First-principles data

Formula, Method, Remark, Result
"gas-phase abstraction by OH from the iridium dicarbonyl Ir(EtCp)(CO)2, yielding Ir(cyclo[C(CH2CH2)CHCHCHCH])(CO)2 and H2O", ωB97M-V//ωB97X-D3(BJ), this method missed its lab check on activation energies, H(TS) − H(separated reactants) at 298 K on the doublet (S = 1/2) surface -8.3 kJ mol⁻¹
the gas-phase protolysis Ir(CH2CHCHCH2)Cp + HCl → Ir(CH2CHCHCH2)Cl + CpH, ωB97M-V//ωB97X-D3(BJ), this method missed its lab check on activation energies, "enthalpy of activation at 298 K (singlet pathway, from separated reactants) 120.7 kJ mol⁻¹"
gas-phase reaction Rh(C5H5)(C4H6) + PH3 → Rh(CH2CHCHCH2)(PH2) + C5H6, PBE0-D3(BJ)//ωB97X-D3(BJ), the same calculation in ωB97M-V missed its lab check on activation energies; the saddle lies below the separated products, "enthalpy of activation at 298 K (singlet pathway, from separated reactants) 99.0 kJ mol⁻¹"
gas-phase insertion Ti(CH3)2Cp2 + SiF2 → Ti(SiF2CH3)(CH3)Cp2, ωB97M-V//ωB97X-D3(BJ), this method missed its lab check on activation energies, "enthalpy of activation at 298 K (singlet pathway, from separated reactants) 13.6 kJ mol⁻¹"